Computed values

orthorhombic ZrGe<sub>3</sub> (zirconium germanide) (Cmcm, no. 63) by r2SCAN with the coupling to phonons → Sommerfeld constant γ from r2SCAN 3.50 mJ/(mol K²)
LuScMo2C4 (P-3m1) by r2SCAN with the coupling to phonons → Sommerfeld constant γ from r2SCAN 26.80 mJ/(mol K²)